DFT results

compound & space group & case & functional & result \\
\hline
TiPt3Al5 & Imm2 & - & r²SCAN & a-axis length 4.219 Å; unit-cell parameter b 12.51 Å; c 5.949 Å; theoretical density 8.126 g/cm³; mean nearest-neighbour distance 2.560 Å; minimum first-shell distance around Ti 2.562 Å \\
In7NAs6 & R3m & (0001) in-plane biaxial strain of +1.6% & r²SCAN & a-axis length 4.286 Å; c 71.69 Å; theoretical density 5.535 g/cm³; mean nearest-neighbour distance 2.557 Å; minimum first-shell distance around N 2.164 Å; maximum first-shell bond length around nitrogen 2.164 Å \\